{"formula": "Sr5W2N7 (strontium tungsten nitride)", "sg": "P-1", "xc": "r2SCAN with spin–orbit coupling", "valence-band spin splitting [meV]": 0.00, "spin-splitting parameter α of the valence band [eV Å]": 0.00, "conduction band spin-splitting energy [meV]": 0.00, "spin-splitting parameter α of the conduction band [eV Å]": 0.00}
{"formula": "AgSbF4", "sg": "I4_1md", "xc": "r2SCAN with spin–orbit coupling", "valence-band spin splitting [meV]": 0.00, "spin-splitting parameter α of the valence band [eV Å]": 0.16, "conduction band spin-splitting energy [meV]": 9}
{"formula": "LaY3Al4O12", "sg": "R32", "xc": "r2SCAN with spin–orbit coupling", "valence-band spin splitting [meV]": 0.00, "conduction band spin-splitting energy [meV]": 26}
{"formula": "AgInMo2O8", "sg": "P-3m1", "xc": "r2SCAN with spin–orbit coupling", "valence-band spin splitting [meV]": 0.00, "spin-splitting parameter α of the valence band [eV Å]": 0.00, "conduction band spin-splitting energy [meV]": 0.00, "spin-splitting parameter α of the conduction band [eV Å]": 0.00}
{"formula": "FrAlF4·2H2O", "sg": "C2/c", "xc": "r2SCAN with spin–orbit coupling", "valence-band spin splitting [meV]": 0.00, "spin-splitting parameter α of the valence band [eV Å]": 0.00, "conduction band spin-splitting energy [meV]": 0.00, "spin-splitting parameter α of the conduction band [eV Å]": 0.00}
{"formula": "K4O(NO2)2", "sg": "Ccce", "xc": "r2SCAN with spin–orbit coupling", "valence-band spin splitting [meV]": 0.00, "spin-splitting parameter α of the valence band [eV Å]": 0.00, "conduction band spin-splitting energy [meV]": 0.00, "spin-splitting parameter α of the conduction band [eV Å]": 0.00}
{"formula": "Lu6Si4O17", "sg": "P2/c", "xc": "r2SCAN with spin–orbit coupling", "valence-band spin splitting [meV]": 0.00, "spin-splitting parameter α of the valence band [eV Å]": 0.00, "conduction band spin-splitting energy [meV]": 0.00, "spin-splitting parameter α of the conduction band [eV Å]": 0.00}
{"formula": "ScSb3Te6", "sg": "R-3m", "xc": "r2SCAN with spin–orbit coupling", "valence-band spin splitting [meV]": 0.00, "spin-splitting parameter α of the valence band [eV Å]": 0.00, "conduction band spin-splitting energy [meV]": 0.00, "spin-splitting parameter α of the conduction band [eV Å]": 0.00}
{"formula": "C10H10AuClN2S2", "sg": "C2/c", "xc": "r2SCAN with spin–orbit coupling", "valence-band spin splitting [meV]": 0.00, "spin-splitting parameter α of the valence band [eV Å]": 0.00, "conduction band spin-splitting energy [meV]": 0.00, "spin-splitting parameter α of the conduction band [eV Å]": 0.00}
{"formula": "C10H20I2N2O2Si2", "sg": "P2_1/c", "xc": "r2SCAN with spin–orbit coupling", "valence-band spin splitting [meV]": 0.00, "spin-splitting parameter α of the valence band [eV Å]": 0.00, "conduction band spin-splitting energy [meV]": 0.00, "spin-splitting parameter α of the conduction band [eV Å]": 0.00}
{"formula": "C3H7N3O3S", "sg": "P2_1/c", "xc": "r2SCAN with spin–orbit coupling", "valence-band spin splitting [meV]": 0.00, "spin-splitting parameter α of the valence band [eV Å]": 0.00, "conduction band spin-splitting energy [meV]": 0.00, "spin-splitting parameter α of the conduction band [eV Å]": 0.00}
{"formula": "Rb2NaLiSe2 (rubidium sodium lithium selenide)", "sg": "Ibam", "xc": "r2SCAN with spin–orbit coupling", "valence-band spin splitting [meV]": 0.00, "spin-splitting parameter α of the valence band [eV Å]": 0.00, "conduction band spin-splitting energy [meV]": 0.00, "spin-splitting parameter α of the conduction band [eV Å]": 0.00}
{"formula": "C7H8CdN4O5S", "sg": "P2_1", "xc": "r2SCAN with spin–orbit coupling", "valence-band spin splitting [meV]": 3, "conduction band spin-splitting energy [meV]": 0.00}
{"formula": "C10H12Br2O2", "sg": "P-1", "xc": "r2SCAN with spin–orbit coupling", "valence-band spin splitting [meV]": 0.00, "spin-splitting parameter α of the valence band [eV Å]": 0.00, "conduction band spin-splitting energy [meV]": 0.00, "spin-splitting parameter α of the conduction band [eV Å]": 0.00}
{"formula": "PbAlIO6", "sg": "P312", "xc": "r2SCAN with spin–orbit coupling", "valence-band spin splitting [meV]": 2, "conduction band spin-splitting energy [meV]": 15, "spin-splitting parameter α of the conduction band [eV Å]": 0.30}
{"formula": "β-quartz GeO2", "xc": "r2SCAN with spin–orbit coupling", "valence-band spin splitting [meV]": 0.00, "conduction band spin-splitting energy [meV]": 0.00}
{"formula": "C16H11BrN2O3", "sg": "P-1", "xc": "r2SCAN with spin–orbit coupling", "valence-band spin splitting [meV]": 0.00, "spin-splitting parameter α of the valence band [eV Å]": 0.00, "conduction band spin-splitting energy [meV]": 0.00, "spin-splitting parameter α of the conduction band [eV Å]": 0.00}
{"formula": "CaYAuTe3 (calcium yttrium gold telluride)", "sg": "P2_1/m", "xc": "r2SCAN with spin–orbit coupling", "valence-band spin splitting [meV]": 0.00, "spin-splitting parameter α of the valence band [eV Å]": 0.00, "conduction band spin-splitting energy [meV]": 0.00, "spin-splitting parameter α of the conduction band [eV Å]": 0.00}
{"formula": "ordered Ba0.8Sr0.2Te", "sg": "R-3m", "xc": "r2SCAN with spin–orbit coupling", "valence-band spin splitting [meV]": 0.00, "spin-splitting parameter α of the valence band [eV Å]": 0.00, "conduction band spin-splitting energy [meV]": 0.00, "spin-splitting parameter α of the conduction band [eV Å]": 0.00}
{"formula": "Sn2O3 (tin oxide)", "sg": "R-3", "xc": "r2SCAN with spin–orbit coupling", "valence-band spin splitting [meV]": 0.00, "spin-splitting parameter α of the valence band [eV Å]": 0.00, "conduction band spin-splitting energy [meV]": 0.00, "spin-splitting parameter α of the conduction band [eV Å]": 0.00}
{"formula": "C12H12Cl4N2O4", "sg": "C2/c", "xc": "r2SCAN with spin–orbit coupling", "valence-band spin splitting [meV]": 0.00, "spin-splitting parameter α of the valence band [eV Å]": 0.00, "conduction band spin-splitting energy [meV]": 0.00, "spin-splitting parameter α of the conduction band [eV Å]": 0.00}
{"formula": "Ac6UO12 (actinium uranium oxide)", "sg": "R-3", "xc": "r2SCAN with spin–orbit coupling", "valence-band spin splitting [meV]": 0.00, "spin-splitting parameter α of the valence band [eV Å]": 0.00, "conduction band spin-splitting energy [meV]": 0.00, "spin-splitting parameter α of the conduction band [eV Å]": 0.00}
{"formula": "AsI3", "sg": "P-31m", "xc": "r2SCAN with spin–orbit coupling", "valence-band spin splitting [meV]": 0.00, "spin-splitting parameter α of the valence band [eV Å]": 0.00, "conduction band spin-splitting energy [meV]": 0.00, "spin-splitting parameter α of the conduction band [eV Å]": 0.00}
{"formula": "paralaurionite (Pb(OH)Cl)", "xc": "r2SCAN with spin–orbit coupling", "valence-band spin splitting [meV]": 0.00, "spin-splitting parameter α of the valence band [eV Å]": 0.00, "conduction band spin-splitting energy [meV]": 0.00, "spin-splitting parameter α of the conduction band [eV Å]": 0.00}
{"formula": "LuBi3O6 (lutetium bismuth oxide)", "sg": "R-3", "xc": "r2SCAN with spin–orbit coupling", "valence-band spin splitting [meV]": 0.00, "spin-splitting parameter α of the valence band [eV Å]": 0.00, "conduction band spin-splitting energy [meV]": 0.00, "spin-splitting parameter α of the conduction band [eV Å]": 0.00}
{"formula": "Y4Sc2C3S3", "sg": "C2/c", "xc": "r2SCAN with spin–orbit coupling", "valence-band spin splitting [meV]": 0.00, "spin-splitting parameter α of the valence band [eV Å]": 0.00, "conduction band spin-splitting energy [meV]": 0.00, "spin-splitting parameter α of the conduction band [eV Å]": 0.00}
{"formula": "Bi2GaSe4Cl", "sg": "C2/m", "xc": "r2SCAN with spin–orbit coupling", "valence-band spin splitting [meV]": 0.00, "spin-splitting parameter α of the valence band [eV Å]": 0.00, "conduction band spin-splitting energy [meV]": 0.00, "spin-splitting parameter α of the conduction band [eV Å]": 0.00}
{"formula": "Ba2YNbO6 (barium yttrium niobium oxide)", "sg": "C2/m", "xc": "r2SCAN with spin–orbit coupling", "valence-band spin splitting [meV]": 0.00, "spin-splitting parameter α of the valence band [eV Å]": 0.00, "conduction band spin-splitting energy [meV]": 0.00, "spin-splitting parameter α of the conduction band [eV Å]": 0.00}
{"formula": "C11H15N5O3S", "sg": "P2_1", "xc": "r2SCAN with spin–orbit coupling", "valence-band spin splitting [meV]": 0.00, "conduction band spin-splitting energy [meV]": 0.00}
{"formula": "CsRbZrCl6", "sg": "P-31c", "xc": "r2SCAN with spin–orbit coupling", "valence-band spin splitting [meV]": 0.00, "spin-splitting parameter α of the valence band [eV Å]": 0.00, "conduction band spin-splitting energy [meV]": 0.00, "spin-splitting parameter α of the conduction band [eV Å]": 0.00}
{"formula": "KCeNbO5 (potassium cerium niobium oxide)", "sg": "C2/c", "xc": "r2SCAN with spin–orbit coupling", "valence-band spin splitting [meV]": 0.00, "spin-splitting parameter α of the valence band [eV Å]": 0.00, "conduction band spin-splitting energy [meV]": 0.00, "spin-splitting parameter α of the conduction band [eV Å]": 0.00}
{"formula": "CaReO4Cl·2H2O", "sg": "Cmcm", "xc": "r2SCAN with spin–orbit coupling", "valence-band spin splitting [meV]": 0.00, "spin-splitting parameter α of the valence band [eV Å]": 0.00, "conduction band spin-splitting energy [meV]": 0.00, "spin-splitting parameter α of the conduction band [eV Å]": 0.00}